First-principles data

BiScCr2O8 (space group #22) was studied in Meep, on r2SCAN+U with the gap of HSE06, where its wire-grid extinction ratio (ER) at λ = 365 nm equals 3.2 dB and its wire-grid transmittance T at λ = 365 nm equals 89 %.